DFT results

Crystal	Symmetry	System	Method	Calculated band gap [eV]	experimental value
RhPd	I41/amd	uniaxial strain ∥ [001]: +3%, transverse dimensions constant	TM	0.0	-
SbSeBr	P3m1	ordered, space group P3m1, 38% unlike pairs	DD-r2SCANH	1.3	SbSeBr (SbSI type, Pnma): band gap = 1.84 eV
Rb2TaBr6	Fm-3m	fixed K2TaBr6 cell	LAK	0.0	-
MnIn2SnO6	R3	under biaxial strain of -1.5% in the (10-10) plane	DFT-r2SCAN	0.0	-